We ran PBEsol+SOC on PdAgCo4 (space group P4/mmm) and found that its DOS within ~0.2 eV of EF is 0.950 states/eV per atom, its largest single-site spin moment (m_max) is 1.752 μB and its largest orbital moment magnitude on any atom is 0.081 μB. We ran r2SCAN on TaHfC2 (space group C2/m) (on the lattice of TaNbC2) and found that its average nearest-neighbor distance ⟨dNN⟩ is 2.218 Å and its average of the 6 shortest interatomic distances from the Hf site is 2.257 Å. When NaKRbSb (space group P-6m2) is calculated with HSE06, the incompressibility is 14 GPa. We ran OFR2 on MgCd4STe4 (space group R3m) and found that its harmonic mean of the directional hole effective masses is 0.260 m0.